| formula | space group | system | theory | net magnetic moment μ [μB/atom] |
|---|---|---|---|---|
| MnCo5Zn2 (100) surface | I4/mmm | slab thickness = 8.0 Å | DFT-HSE06 | 1.66 |
| Cr3Ni3C2N2 | Cm | - | DFT-PBEsol | 0.06 |